Simulation summary

CC(C)O(ads) → CCO(ads) + C(ads) on Ru(10-15); RPBE//rev-vdW-DF2 (remark: not checked against measurements); energy of reaction with all species adsorbed separately -0.72 eV
Si2H6* → 2 SiH3* step on Mo(110) bearing an adlayer of 4.5 N(CH3)2/nm², cell cross-section 1.12 nm^2; r2SCAN+rVV10//rev-vdW-DF2 (remark: not checked against measurements; it may split as it lands; the layer rearranges into a higher form than its reference, and a lower one may exist); energy of reaction with all species adsorbed separately -3.29 eV
reaction Si(CH3)(N(C(CH3)(NCH3))(CH3))* → Me-amd* + SiCH3* on Cu(111), Me-amd: N,N'-dimethylacetamidinate; optB88-vdW//rev-vdW-DF2 (remark: not checked against measurements); energy of reaction with all species adsorbed separately 0.32 eV
α-cristobalite SiO2(101) with 4.9 single silanols per nm², etch step (*O)2(*S)SiF + CH3F(g) → (*O)(*S)SiF2 + *OCH3 (CH3F breaking the Si-O back bond; S in place of one of the site's O neighbours), 1.63 nm² cell; HSE06-D3(BJ)//r2SCAN+rVV10 (remark: not checked against measurements); reaction energy with the separated reactants as the zero of energy 0.47 eV
amorphous-like RuO2 layer on Ru(0001) with 3.8 surface OH per nm² (modelling Ru's native oxide), reaction pyridine → C5H5N* (in which its C bonds to the surface's O), simulation cell cross-section 1.57 nm²; optB88-vdW//r2SCAN+rVV10 (remark: not checked against measurements; its electronic state is in doubt; one patch of a glass that a learned potential made); reaction energy from the separated reactants to the adsorbed products -0.22 eV